[r2SCAN+rVV10 with HSE06 band edges] P42/mnm TiO2(101) on P42/mnm ZnF2(101), fit 2: valence band lineup (film measured from the substrate) = 1.87 eV, conduction band lineup (film measured from the substrate) = -0.912 eV
[r2SCAN+rVV10 with HSE06 band edges] Fm-3m Au(100) on R-3m ScAlCO(10-11) (remark: this method failed a lab check: a barrier's change between two metals on one substrate): n-type barrier height = 0.936 eV, p-type barrier height = 0.233 eV
[DFT-r2SCAN] Sr impurity in Cu at T = 900 K: Gibbs free energy of grain boundary segregation = -1.94 eV, segregation energy at the most favourable site = -2.33 eV, ΔV per solute atom = 20.6 Å³
[r2SCAN+rVV10 with HSE06 band edges] film of BN (0001) [P63/mmc] on SiC (110) [F-43m]: valence band lineup (film measured from the substrate) = -0.365 eV, conduction band lineup (film measured from the substrate) = 2.93 eV
[r2SCAN+rVV10] Ga (001) [Cmce] grown on ZnS (110) [F-43m] (remark: this method failed a lab check: work of separation): ideal work of separation = 0.590 J/m²
[r2SCAN+rVV10] Au (111) [Fm-3m] grown on ZnF2 (100) [P42/mnm], lattice match 2 (remark: this method failed a lab check: work of separation): ideal work of separation = 0.405 J/m²
[r2SCAN+rVV10] GaP (110) [F-43m] grown on Sr3V2O8 (01-12) [R-3m]: ideal work of separation = 1.11 J/m², shortest nearest-neighbour distance across the interface = 2.01 Å, interface dipole = 1.95 eV
[r2SCAN+rVV10 with HSE06 band edges] film of Cs2ZrCl6 (111) [Fm-3m] on Cs2TeCl6 (111) [Fm-3m]: valence band lineup (film measured from the substrate) = -1.21 eV, conduction band lineup (film measured from the substrate) = 0.521 eV
[r2SCAN+rVV10] MoTe2 (0001) [P63/mmc] grown on PbBr2 (001) [Pnma]: ideal work of separation = 0.255 J/m², shortest nearest-neighbour distance across the interface = 3.58 Å, interface dipole = -0.00829 eV
[r2SCAN+rVV10 with HSE06 band edges] film of PbS (100) [Fm-3m] on CsF (100) [Fm-3m]: valence band lineup (film measured from the substrate) = 3.99 eV, conduction band lineup (film measured from the substrate) = -2.91 eV
[r2SCAN+rVV10 with HSE06 band edges] Fm-3m SrF2(110) on I-42d CuInSe2(110): valence band lineup (film measured from the substrate) = -4.61 eV, conduction band lineup (film measured from the substrate) = 3.72 eV
[r2SCAN+rVV10] TiW (110) [Fd-3m] [bcc (110)] grown on C (110) [Fd-3m]: shortest nearest-neighbour distance across the interface = 2.06 Å
[r2SCAN+rVV10 with HSE06 band edges] Ir (001) on Zr-terminated orthorhombic perovskite-structured CaZrO3 (010): n-type barrier height = 2.79 eV
[r2SCAN+rVV10] Pnnm OsP2(101) on Pnnm RuP2(101): ideal work of separation = 4.00 J/m², shortest nearest-neighbour distance across the interface = 2.37 Å, interface dipole = -0.00576 eV
[r2SCAN+rVV10] TiO (20-1) [C2/m] grown on CdSe (110) [F-43m]: shortest nearest-neighbour distance across the interface = 2.59 Å, interface dipole = -1.54 eV
[DFT-r2SCAN] MgIn2SnN4 (Pmn21): bulk modulus K = 136 GPa